Computed values

HfRhZn2 (Cmm2, orthorhombic)
functional: DFT (r2SCAN)
bulk modulus: 129 GPa

Fe7InCN (F-43m)
functional: DFT-PBEsol
bulk modulus: 242 GPa

FeCo3Pd3 (Imm2)
functional: PET-OMat-S (machine-learned potential)
bulk modulus: 158 GPa

Co2Mn3Ni4Pt3 (P4mm, tetragonal)
functional: PET-OMat-S (machine-learned potential)
bulk modulus: 142 GPa